When N at the coincidence interface of Cu(001) with TiN(001) (substituting for Cu 1.1 Å from the interface plane, one solute atom per 0.83 nm², matched at 13:9 surface cells, rotated by 33.7°, TiN strained by 1.5% and 1.5%) is calculated with r2SCAN (remark: not checked against measurements; an idealized interface, with no sites tried inside the TiN; the solute relaxes over 1 Å off that site), the impurity segregation energy, bulk Cu interstitial site as zero (negative = exothermic segregation) is -1.47 eV.
We ran r2SCAN on C at the Cu(111)/3C-SiC(111) coincidence interface with Si-terminated SiC (solute on an Cu site 0.9 Å from the interface, one per 0.72 nm², 13:9 cell match, 13.9° rotation, SiC strain -1.4% and -1.4%) (remark: not checked against measurements; an idealized interface, with no sites tried inside the SiC) and found that its impurity segregation energy, bulk Cu interstitial site as zero (negative = exothermic segregation) is -0.03 eV.